{"formula": "amorphous SiBCN with 8% H (modelled as Si28B24N54C8H10)", "case": "reaction Si-N + HBr → Si-Br + H-N of one molecule with one Si-N bond, at one 1.67 Å bond picked as typical, with the attacked Si bonded to 3 N and 1 C, and the leaving N to 3 Si at angles of 124° and 140° to the bond, in the product", "xc": "r2SCAN+rVV10", "remark": "the glass is a bond-switching model; other bonds change too; the attacked bond doesn't fully break", "interatomic distance from the attacked Si center to the leaving-group N [Å]": 1.74, "distance between the attacked Si and the Br of the molecule [Å]": 2.20, "separation of the migrating hydrogen from the molecule-derived bromine [Å]": 2.82, "distance between the leaving-group nitrogen and the transferring hydrogen [Å]": 1.05}